1. α-cristobalite SiO2(101) with 4.9 single silanols per nm², band of the Si-O stretch of OH bonded to Si (one mode per cell) at the reacting site after the step La-O-H* + Hf(NMe2)4 → La-O-Hf(NMe2)3* + HNMe2 (earlier: LaCp3 binds at O-H and loses Cp as CpH, then H2O replaces the grafted group's Cp with OH, releasing CpH (twice)), 1.6 nm² cell: rev-vdW-DF2 (remark: not checked against measurements; other bonds also changed, which the equation doesn't show; the product may have lower forms) infrared intensity (per cell, field normal to the surface) 67 km/mol